Simulation summary

Calculations on Al₅N₄P (No. 44) with rMS-RPBEl yield a volume of 12.2 Å³ per atom.
Calculations on Zr3Si5 (P-62m) with HSE yield a softest optical mode frequency at q = 0 (negative if unstable) of 111.2 1/cm.
With HSE, we obtain for Al₂CO (aluminium monoxycarbide) (No. 122) ([100] axis strained by +2%, remaining dimensions unchanged) a calculated smallest direct gap of 3.274 eV.
With LDA, we obtain for Ge2N2O (Cmc21) (-1% uniaxial strain along [010]) a total energy per atom referenced to zero strain of 0.673 meV per atom and a σ_uniaxial (tensile > 0) of -1.369 GPa.